Simulation summary

[HSE06] Cu2Co (space group P-3m1): D(E) averaged from about 0.2 eV below to about 0.2 eV above EF = 0.344 states/eV per atom, spin polarisation in the vicinity of the Fermi level = -21.95 %, max. atomic spin moment ms = 2.059 μB
[r²SCAN+SOC] TiVGe2Si2 (space group No. 22): D(E) averaged from about 0.2 eV below to about 0.2 eV above EF = 0.328 states/eV per atom
[SCAN+rVV10] MgYPt2 (space group No. 225): D(E) averaged from about 0.2 eV below to about 0.2 eV above EF = 0.463 states/eV per atom, Fermi velocity averaged over the Fermi surface = 8.439 10⁵ m/s
[LDA] Cu5Ag (space group No. 216): D(E) averaged from about 0.2 eV below to about 0.2 eV above EF = 0.309 states/eV per atom
[LDA] WRu2Ag (space group No. 63), on the lattice of WRu2Ir: D(E) averaged from about 0.2 eV below to about 0.2 eV above EF = 0.925 states/eV per atom
[r²SCAN] white tin (elemental tin), +2% biaxial strain in the (110) plane: D(E) averaged from about 0.2 eV below to about 0.2 eV above EF = 0.462 states/eV per atom, Fermi velocity averaged over the Fermi surface = 12.75 10⁵ m/s, directionally averaged bare plasma frequency = 8.782 eV, product of resistivity and electron mean free path, averaged over directions = 8.985 10⁻¹⁶ Ω m², strain-induced change in total energy = 7.078 meV/atom, mean in-plane stress σ∥ (positive = tensile) = 2.032 GPa
[N12] Mn3PdC (space group Pm-3m) (remark: not the ground state): D(E) averaged from about 0.2 eV below to about 0.2 eV above EF = 1.111 states/eV per atom, spin polarisation in the vicinity of the Fermi level = 21.18 %, max. atomic spin moment ms = 2.549 μB
[HSE06] MoPtAl2 (space group No. 123), -2% biaxial strain in the (001) plane: D(E) averaged from about 0.2 eV below to about 0.2 eV above EF = 0.347 states/eV per atom, Fermi velocity averaged over the Fermi surface = 3.725 10⁵ m/s, strain-induced change in total energy = 14.16 meV/atom, mean in-plane stress σ∥ (positive = tensile) = -7.616 GPa
[LDA] PTe (space group I4/mmm): D(E) averaged from about 0.2 eV below to about 0.2 eV above EF = 0.368 states/eV per atom, Fermi velocity averaged over the Fermi surface = 10.76 10⁵ m/s
[optB88-vdW] WPt (space group No. 51), on the lattice of TaPt: D(E) averaged from about 0.2 eV below to about 0.2 eV above EF = 0.745 states/eV per atom, Fermi velocity averaged over the Fermi surface = 3.679 10⁵ m/s
[PBEsol+D3] AgCu2SbTe4 (space group No. 121), +1.5% biaxial strain in the (110) plane, other dimensions held: D(E) averaged from about 0.2 eV below to about 0.2 eV above EF = 0.326 states/eV per atom
[WC] In2SiS (space group No. 166): D(E) averaged from about 0.2 eV below to about 0.2 eV above EF = 0.425 states/eV per atom, Fermi velocity averaged over the Fermi surface = 7.774 10⁵ m/s